DFT results

crystal & space group & theory & remark & volume [Å³/atom] \\
\hline
trigonal Zr$_{2}$PdPt$_{3}$Al$_{2}$ & #156 & EAM (force field) & doubtful: it relaxed to a cell whose proportions differ from the given one's by over 8% & 18.6 \\